According to PET-OMat-S+D3(BJ) (machine-learned potential), Hg2Zn2STe3 (P1) has a V/N of 29.2 Å³ per atom.

According to r²SCAN-L, Al₂Ba₂P₂N (#139) has a V/N of 24.5 Å³ per atom.